{"formula": "Ni2Ag3", "sg": "R-3m", "xc": "HSE12s", "remark": "doubtful: the run may have ended in a false, metastable or unconverged electronic or spin state", "density of states within about 0.2 eV of the Fermi level [states/eV per atom]": 0.412, "spin polarisation near the Fermi level [%]": -42.60, "largest spin moment on one atom [μB]": 1.417}
{"formula": "CaZnAl", "sg": "C2/m", "xc": "WC", "density of states within about 0.2 eV of the Fermi level [states/eV per atom]": 0.475}
{"formula": "IrNiSn4", "sg": "P4/mmm", "xc": "AM05", "density of states within about 0.2 eV of the Fermi level [states/eV per atom]": 0.337}
{"formula": "VPtS3Se", "sg": "P3m1", "xc": "rVV10+SOC", "density of states within about 0.2 eV of the Fermi level [states/eV per atom]": 0.331, "largest spin moment on one atom [μB]": 1.167, "largest orbital moment on one atom, in size [μB]": 0.019}